First-principles data

HgCd4Se5 (R3m), neutral Cd vacancy, site 3a at 0 0 0.4, Cd-rich by r2SCAN+rVV10 → formation energy before relaxation 3.82 eV, change in total magnetic moment 0.0 μ_B
Ag6Au (R-3m), neutral Au vacancy, Au-rich by r²SCAN → formation energy before relaxation 1.08 eV, change in total magnetic moment 0.0 μ_B
ordered ZnTe₀.₁₂₅Se₀.₈₇₅ (F4̄3m), point defect Vac(Te)⁰, Te-rich by r²SCAN → formation energy before relaxation 4.13 eV, change in total magnetic moment 0.0 μ_B
Ba₂MnTe₃ (Pnma), point defect Vac(Te)⁰, site 4c at 0.19 0.25 0.78, Te-rich by r2SCAN+rVV10 → formation energy before relaxation 4.14 eV, change in total magnetic moment 0.0 μ_B
SrCo₂As₂ (I4/mmm), point defect Vac(Co)⁰, Co-rich by r²SCAN → formation energy before relaxation 0.60 eV, change in total magnetic moment 1.5 μ_B
half-Heusler ScNiSb (F4̄3m), point defect Vac(Ni)⁰, Ni-rich by r²SCAN → formation energy before relaxation 1.17 eV, change in total magnetic moment 0.0 μ_B
tetragonal BaNi₂P₄, point defect Vac(P)⁰, P-rich by r²SCAN → formation energy before relaxation 2.46 eV, change in total magnetic moment 0.0 μ_B
Ba₃Sc₄O₉ (R3̄m), point defect Vac(Sc)⁰, site 6c at 0 0 0.16, Sc-rich by r²SCAN → formation energy before relaxation 14.59 eV, change in total magnetic moment 1 μ_B
SnGe2Si (I-42d), neutral Ge vacancy, Ge-rich by r²SCAN → formation energy before relaxation 3.51 eV, change in total magnetic moment 0.0 μ_B
Hf2CuGe (P21/m), neutral Ge vacancy, Ge-rich by r²SCAN → formation energy before relaxation 3.58 eV, change in total magnetic moment 0.0 μ_B
GeSiS4 (I-4), neutral S vacancy, S-rich by r²SCAN → formation energy before relaxation 2.82 eV, change in total magnetic moment 0.0 μ_B
kagome CoSn, point defect Vac(Co)⁰, Co-rich by r²SCAN → formation energy before relaxation 0.37 eV, change in total magnetic moment 2.2 μ_B
HfRuRhSn (F4̄3m), point defect Vac(Sn)⁰, Sn-rich by r²SCAN → formation energy before relaxation 2.42 eV
Nb₃B₃C (Cmcm), point defect Vac(C)⁰, C-rich by r²SCAN → formation energy before relaxation 1.53 eV, change in total magnetic moment 0.0 μ_B
Sr₃Al₂Si₂ (Immm), point defect Vac(Sr)⁰, site 4j at 0.5 0 0.18, Sr-rich by r²SCAN → formation energy before relaxation 2.54 eV
BaTa4O6 (P4/mmm), neutral Ba vacancy, Ba-rich by r²SCAN → formation energy before relaxation 4.17 eV, change in total magnetic moment 0.0 μ_B
LaRu₂Si₂ (I4/mmm), point defect Vac(La)⁰, La-rich by r²SCAN → formation energy before relaxation 5.06 eV, change in total magnetic moment 0.0 μ_B
AgInTe2 (I-42d), neutral Te vacancy, Te-rich by r2SCAN+rVV10 → formation energy before relaxation 3.23 eV, change in total magnetic moment 0.0 μ_B
Zr₄MnBi₂ (I4/mcm), point defect Vac(Zr)⁰, Zr-rich by r²SCAN → formation energy before relaxation 2.71 eV, change in total magnetic moment 1.7 μ_B
Ca₆Ni₂Ag (Immm), point defect Vac(Ag)⁰, site 2d at 0.5 0 0.5, Ag-rich by r²SCAN → formation energy before relaxation 0.89 eV, change in total magnetic moment 0.0 μ_B
AgCo₂S₄ (Fd3̄m), point defect Vac(Co)⁰, Co-rich by r²SCAN (remark: ends as S on Co's site beside a vacancy of S) → formation energy before relaxation 4.01 eV, change in total magnetic moment 0.0 μ_B
BaPbSi2O6 (Cmcm), neutral O vacancy, site 16h at 0.24 0.15 0.05, O-rich by r²SCAN → formation energy before relaxation 5.77 eV, change in total magnetic moment 0.0 μ_B
CuInTe2 (I-42d), neutral In vacancy, In-rich by r2SCAN+rVV10 → formation energy before relaxation 2.50 eV
MgPd₂ (Pnma), point defect Vac(Mg)⁰, Mg-rich by r²SCAN → formation energy before relaxation 3.13 eV, change in total magnetic moment 0.0 μ_B
Ba₃ZnNb₂O₉ (P3̄m1), point defect Vac(Nb)⁰, Nb-rich by r²SCAN → formation energy before relaxation 18.52 eV, change in total magnetic moment 1 μ_B
CaNi₄Sn₂ (I4/mcm), point defect Vac(Sn)⁰, Sn-rich by r²SCAN (remark: ends as Ni on Sn's site beside a vacancy of Ni) → formation energy before relaxation 3.67 eV
Y3Ru4Si12 (Cmce), neutral Ru vacancy, site 8f at 0 0.13 0.63, Ru-rich by r²SCAN → formation energy before relaxation 3.67 eV, change in total magnetic moment 0.0 μ_B
AuAl (P21/m), neutral Al vacancy, site 2e at 0.55 0.25 0.32, Al-rich by r²SCAN → formation energy before relaxation 1.28 eV
AgMg₂InS₄ (I4̄2m), point defect Vac(In)⁰, In-rich by r²SCAN → formation energy before relaxation 6.08 eV, change in total magnetic moment 1 μ_B
C₆H₈CdCl₂N₂ (P2₁/m), point defect Vac(N)⁰, N-rich by r2SCAN+rVV10 → formation energy before relaxation 7.21 eV, change in total magnetic moment 1 μ_B
ferroelectric KH₂PO₄, point defect Vac(P)⁰, P-rich by r²SCAN → formation energy before relaxation 16.71 eV, change in total magnetic moment 1 μ_B
orthoenstatite MgSiO₃, point defect Vac(O)⁰, site 8c at 0.17 0.2 0.72, O-rich by r²SCAN → formation energy before relaxation 6.83 eV, change in total magnetic moment 0.0 μ_B